Simulation summary

When an O atom (in C4H13N2OTi; bonded to H and Ti; accepting an H bond from O) of the adsorbed product of the step O-Ti(NMe2)3* + H2O → O-Ti(NMe2)2(OH)* + HNMe2 (earlier: Ti(NMe2)4 binds at O-H and loses NMe2 as HNMe2) on TiO₂(001) (anatase, hydroxylated, terminal OH at 4.7 nm⁻²) (areal coverage of 0.78 per square nanometer) is calculated with HSE06 ΔSCF on r²SCAN+rVV10 geometries (remark: not checked against measurements; the real surface's full reconstruction is left out; the product may have lower forms), the ΔBE(O 1s) vs. gas-phase H₂O (reference O bonded to 2 H) is -3.01 eV.
When perovskite SrTiO₃ with 1 Ti replaced by Hf in a supercell of 4 formula units ((001)-oriented film under +1% biaxial strain, space group P1, pseudocubic setting with a ≤ b) is calculated with r²SCAN+rVV10 (remark: not checked against measurements; for one orientation of the dopants; the cell is polar, so this may be a frozen ferroelectric's response; omits the quantum motion that keeps real SrTiO3 non-polar; includes local shifts around the defects), the ionic polarization calculated from formal charges is 16.1 μC cm⁻².